Calculated properties

We ran HSE06 on tetragonal NaEuCu2F8 [I422, no. 97] and found that its calculated band gap is 4.10 eV.
When rhombohedral NiTeF2 [R-3m, no. 166] is calculated with HSE06, the calculated band gap is 0.00 eV.
When CuGaGe [F-43m] is calculated with HSE06, the calculated band gap is 0.00 eV.
We ran r2SCAN on HoMg2Cu9 [P63/mmc] (remark: 4f levels left out) and found that its calculated band gap is 0.00 eV.
We ran HSE06 on orthorhombic Sr3US7 [Imm2, no. 44] and found that its calculated band gap is 2.11 eV.
When monoclinic LiRhI4 [C2/m, no. 12] is calculated with r2SCAN+rVV10, the calculated band gap is 0.61 eV.
When trigonal PbInAlCl6 [P312, no. 149] is calculated with HSE06, the calculated band gap is 3.98 eV.
When cubic Cr4GeTe8 [F-43m, no. 216] is calculated with r2SCAN+rVV10, the calculated band gap is 0.00 eV.
When orthorhombic La2NiAg3 [Pmm2, no. 25] is calculated with r2SCAN, the calculated band gap is 0.00 eV.
We ran r2SCAN+U+rVV10 on trigonal Mn2I3Br [P3m1, no. 156] and found that its calculated band gap is 2.69 eV.
When rhombohedral NaAg2Be2F7 [R32, no. 155] is calculated with HSE06, the calculated band gap is 4.26 eV.
When monoclinic TbBrCl2 [C2/m, no. 12] is calculated with r2SCAN+rVV10 (remark: 4f levels left out), the calculated band gap is 4.55 eV.
We ran HSE06 on Ca3Y3N5 [P-1] and found that its calculated band gap is 0.75 eV.
When orthorhombic YFe5P3 [Pnma, no. 62] is calculated with r2SCAN, the calculated band gap is 0.00 eV.
When tetragonal RbCaICl2 [P4/mmm, no. 123] is calculated with HSE06, the calculated band gap is 5.59 eV.
When Sr2SnSbP [P21/m] is calculated with HSE06, the calculated band gap is 0.88 eV.